Formula, Method, Lattice parameter a [Å], Cell parameter along the c axis [Å], expt.
1T-TiSe2, PBE+D3(BJ), 3.483, 5.838, a = 3.533 Å